First-principles data

We ran r²SCAN on cubic RuSeS [P2₁3] and found that its cell volume per atom is 16.3 Å³ per atom.

When Li3PdF6 [R-3] is calculated with r2SCAN shifted to the HSE06 gap, the refractive index for 589 nm light polarised normal to the c axis is 1.88 and the refractive index along the c axis at 589 nm is 1.75.

We ran r²SCAN on monoclinic SnRhNi₂ [C2/m] and found that its cell volume per atom is 13.6 Å³ per atom.

When trigonal NaKCsAs [P3̄m1] is calculated with r2SCAN+rVV10, the Cs 5p orbital occupancy per atom is 5.9, the occupied Cs 5p band center relative to the valence band maximum is -9.67 eV, the K 3p orbital occupancy per atom is 6.0, the occupied K 3p band center relative to the valence band maximum is -14.57 eV, the As 4s orbital occupancy per atom is 1.8 and the occupied As 4s band center relative to the valence band maximum is -8.42 eV.

We ran r²SCAN on hexagonal Al₆Cu₄Sr [P6̄m2] and found that its R(450 nm) is 64 %, its R(550 nm) is 64 %, its R(633 nm) is 66 % and its R(650 nm) is 66 %.

We ran GW (G0W0@r2SCAN) on triclinic Zr₃Y₄O₁₂ [P1] and found that its theoretical band gap is 6.51 eV.

When In4GaBi [P4/mmm] is calculated with r²SCAN, the absorptive part of the interband relative permittivity at 3 eV is 7.3 and the absorptive part of the interband relative permittivity at 5 eV is 1.5.

We ran r²SCAN on orthorhombic Ga₂NiLa [Cmmm] and found that its absorptive part of the interband relative permittivity at 3 eV is 11 and its absorptive part of the interband relative permittivity at 5 eV is 8.8.